Simulation summary

| Crystal | Symmetry | Theory | Remark | Calculated band gap [eV] | measured |
|---|---|---|---|---|---|
| Pd4Se | P-421c | r2SCAN+rVV10 | - | 0.0 | band gap = 0 eV (a metal, no gap) |
| YAg16In15Se16S16 | C2 | HSEsol | - | 1.3 | - |
| HgSb4Te7 | P-3m1 | r2SCAN+D4 | - | 0.1 | - |
| AgZn2O(BO3) | #14 | HSE06 | - | 2.9 | - |
| Mg3Nb2O8 | R-3m | HSE06 | - | 6.1 | - |
| MgZn2Te3 | #9 | vdW-DF3-opt2 | - | 1.4 | - |
| Gd3InO6 | #206 | HSE06 | - | 3.6 | - |
| LaSb3O9 | Cmcm | r²SCAN | - | 2.5 | - |
| Ra4ZrO6 | R-3c | HSE06 | - | 3.8 | - |
| Hg27S26Cl | #216 | HSE06 | - | 0.0 | - |
| Sr2CdWO6 | #14 | r2SCAN+rVV10 | - | 3.6 | - |
| Ba3CaPb2O8 | #6 | DD-r2SCANH with spin-orbit coupling | - | 3.4 | - |
| Bi2TeS5 | #55 | r2SCAN+rVV10 | - | 0.0 | - |
| TbGeO3Cl | C2/m | HSE06 | 4f levels left out | 5.9 | - |
| TlGa15N16 | #229 | r2SCANh | - | 1.4 | - |
| Lu2Sn2O7 | #227 | r2SCANh | - | 4.4 | - |
| Sr3HoRhO6 | #167 | DD-r2SCANH | 4f levels left out | 4.9 | - |
| L10 FeNi | - | r²SCAN | - | 0.0 | - |
| PmS2 | #14 | r²SCAN | 4f levels left out | 0.7 | - |
| Al3BC | #185 | r²SCAN | - | 0.8 | - |
| Ga4SnSb2Se | #121 | HSE06 | - | 0.7 | - |
| Ba7YbW16O48 | #8 | r2SCAN+U | - | 0.1 | - |
| KLiO | Cmce | HSE06 | - | 4.1 | - |
| YSb3S6 | P21/m | HSE06 | - | 1.5 | - |